DFT results

ωB97X-D3(BJ) gives the gas-phase ligand exchange CoCl2 + Al(N(CH3)2)3 → Co(N(CH3)2)Cl + Al(N(CH3)2)2Cl a transition-state entropy at 298 K and 1 bar (relative to the separated reactants, quartet path) of -168.2 J/(mol K) and a zero-point contribution to the transition-state enthalpy (relative to the separated reactants, quartet path) of 7.6 kJ/mol.

ωB97X-D3(BJ) predicts that the gas-phase proton-transfer reaction PtF6 + HCl → PtClF5 + HF has a TS entropy for step 2 of 2 at 298 K and 1 bar relative to the separated reactants, triplet path of -90.8 J/(mol K) and a zero-point part of the transition-state enthalpy, triplet route, step 2 of 2, relative to infinitely separated reactants of 6.3 kJ/mol.

ωB97X-D3(BJ) predicts that the gas-phase ligand exchange Rh(acac)(cod) + AlCl3 → Rh(cod)Cl + Al(acac)Cl2 (acac: acetylacetonate, cod: 1,5-cyclooctadiene) has a relative entropy ΔS of the singlet TS in step 2 of 2 at 298 K and 1 bar (separated reactants as zero) of -191.7 J/(mol K) and a ΔZPVE (TS minus isolated reactants, singlet PES, step 2 of 2) of 3.8 kJ/mol.

ωB97X-D3(BJ) gives the bimolecular gas-phase exchange TaH(CH3)2Cl2 + BH3 → TaH2(CH3)Cl2 + BH2CH3 a relative entropy ΔS of the singlet TS in step 2 of 2 at 298 K and 1 bar (separated reactants as zero) of -181.1 J/(mol K) and a ΔZPVE (TS minus isolated reactants, singlet PES, step 2 of 2) of 25.7 kJ/mol.